Computed values

Formula, Symmetry, Case, Method, Remark, Energy of formation [eV]
Ca4In4SbAs3, R3m, "neutral vacant calcium site (VCa) (site 2 of 2), 24-atom simulation cell, with respect to the elemental phases", RPBE, doubtful: it includes the strain energy of another functional's geometry, 2.32
NbSiC2, P63mc, "neutral vacant niobium site (VNb), 32-atom simulation cell, with respect to the elemental phases", PBEsol, doubtful: it includes the strain energy of another functional's geometry, 3.78
GeSb2STe3, -, "neutral vacant antimony site (VSb) (site 1 of 2) in a sheet, 28-atom simulation cell, with respect to the elemental phases", revTPSS, doubtful: it includes the strain energy of another functional's geometry, 0.86
WMo3Te8, Imm2, "neutral vacant molybdenum site (VMo) (site 1 of 2), 24-atom simulation cell, with respect to the elemental phases", rev-vdW-DF2, -, 2.92
tetragonal rutile tin dioxide, -, "neutral vacant oxygen site (VO), 24-atom supercell, Sn-rich conditions", SevenNet-0+D3(BJ) (machine-learned potential), -, 1.91
CuAu-ordered copper indium diselenide, -, "neutral vacant selenium site (VSe), 32-atom simulation cell, with respect to the elemental phases", r²SCAN+D4, -, 2.33
Ge9Si7, Pm, "neutral vacant germanium site (VGe) (site 8 of 9), 32-atom supercell, Ge-rich conditions", r2SCAN, doubtful: it includes the strain energy of another functional's geometry, 3.12
CdSnGe2Te2, R3m, "neutral vacant germanium site (VGe) (next to 1 Cd and 3 Ge), 24-atom simulation cell, with respect to the elemental phases", rev-vdW-DF2, -, 1.05
SnGe2SeTe2, P3m1, "neutral germanium-on-selenium antisite defect (GeSe), 24-atom simulation cell, with respect to the elemental phases", PBEsol, doubtful, 1.35
Li2MgSi, P-43m, "neutral silicon-on-magnesium antisite defect (SiMg) (next to 8 Li, 2 Mg and 4 Si), 32-atom simulation cell, with respect to the elemental phases", PBE, doubtful: it includes the strain energy of another functional's geometry, 1.40
4H-germanium, -, "neutral germanium vacancy (VGe) (site 1 of 2), in-plane strain: -3% biaxial, plane: (0001), cell size: 32 atoms, μi = μi(pure element)", Tersoff (force field), -, 3.64
HfVN2, P3m1, "neutral interstitial nitrogen (N_i), in-plane strain: +2.4% biaxial, plane: (0001), cell size: 36 atoms, μi = μi(pure element)", WC, doubtful: it includes the strain energy of another functional's geometry, 2.25
Zr6MnTe2, P31m, "neutral manganese-on-zirconium antisite defect (MnZr) (13-fold site), 27-atom simulation cell, with respect to the elemental phases", MACE-MPA-0 (machine-learned potential), -, 1.30
In5BN6, Cm, "neutral interstitial indium (In_i), 36-atom simulation cell, with respect to the elemental phases", PBE+D3(BJ), doubtful: it includes the strain energy of another functional's geometry, 3.21
NbW3Mo3, R3m, "neutral vacant niobium site (VNb), 28-atom simulation cell, with respect to the elemental phases", PBEsol, -, 4.00
In2GaAlO6, P-6m2, "neutral gallium-on-indium antisite defect (GaIn), 30-atom simulation cell, with respect to the elemental phases", PBE+D4, doubtful: it includes the strain energy of another functional's geometry, -0.53
Si7Ge6Sn, Cm, "neutral hydrogen at an interstitial site (H_i), 42-atom simulation cell, with respect to the elemental phases", PBE, -, 1.46
GaAlN2, C222, "neutral interstitial nitrogen (N_i), biaxial ε∥ = -1.5% in (110) ({100} in cubic indices), 32 atoms/cell, μi from the pure elements", PBEsol, -, 4.93
CdMg4S5, Cm, "neutral vacant sulfur site (VS) (site 4 of 5), 30-atom simulation cell, with respect to the elemental phases", SCAN, doubtful: it includes the strain energy of another functional's geometry, 4.06
W4GeSi7, Amm2, "neutral hydrogen at an interstitial site (H_i), 36-atom simulation cell, with respect to the elemental phases", rSCAN, doubtful: it includes the strain energy of another functional's geometry, 1.50
GeIn2Te4, -, "neutral Te vacancy (6-fold site) in a sheet, 28-atom cell, from the pure elements", r2SCAN, doubtful: the cell's symmetry or starting geometry may have kept it from a lower structure, 1.24
Sn4S5Se3, Cm, "neutral vacant sulfur site (VS) (site 2 of 4), 24-atom simulation cell, with respect to the elemental phases", PBEsol, -, 1.54
In6N2As3Sb, P3m1, "neutral N vacancy (site 2 of 2), 36-atom cell, from the pure elements", SCAN, doubtful: it includes the strain energy of another functional's geometry, -0.62
Mg2Cu3Zn, R-3m, "neutral vacant zinc site (VZn), 24-atom simulation cell, with respect to the elemental phases", PBE+D3(BJ), doubtful: it includes the strain energy of another functional's geometry, 1.65